Computed values

Task: estimate the HSE06-D3(BJ)//r2SCAN+rVV10 result for the etch step (*O)2Si(CH3)2 + HF(g) + H2O(g) → (*O)2SiF(CH3) + CH4(g) + H2O(g) (HF replacing CH3, with H2O as the proton's relay) on a-SiO2 with a surface Si-CH3 concentration of 4.1 × 10¹⁴ cm⁻² (cleavage of the 1.85 Å bond of the Si initially coordinated by O at 1.64 and 1.65 Å and C at 1.84 and 1.85 Å, cell area 1.45 nm²) (remark: not checked against measurements; one patch of a glass that a learned potential made; one site of one small amorphous model).
Answer: co-adsorption energy of both molecules before reaction (negative if bound) -0.95 eV and reaction energy (from the separated reactants to the separated products, at the best site found) -2.17 eV